{"formula": "HfSn2S4Se2", "case": "neutral Se vacancy defect (Vac_{Se}) (next to 3 Sn) in a sheet, supercell of 27 atoms", "xc": "GGA-PBE", "remark": "doubtful", "electron affinity (EA) [eV]": 5.4}
{"formula": "InAs", "case": "(110) film, about 9 Å thick, with P for the outermost As", "xc": "r²SCAN+D4", "calculated band gap [eV]": 1.2}
{"formula": "Ge", "case": "(001) facet, hydrogen-terminated film, 5.7 Å thick", "xc": "PBE0@PBE", "calculated minimum direct band gap [eV]": 3.510}
{"formula": "ZrAg5Sn2", "sg": "Pmm2, #25", "case": "Bi-for-Sn substitution (Bi_{Sn}) (site 1 of 2), 1 of 8 replaced", "xc": "LDA", "remark": "doubtful: it includes the strain energy of another functional's geometry", "ΔE_sub [eV]": 0.8}